{"formula": "low-density amorphous InGaZnO4 (5.53 g/cm³)", "case": "Zn atom (bonded to 4 O at 1.90 to 2.16 Å), defect-free quenched configuration #7", "xc": "LAK on r2SCAN geometries", "remark": "such values missed their lab check; a learned potential made the glass", "⁶⁷Zn quadrupole coupling C_Q (eQV_zz/h) [MHz]": 32.3}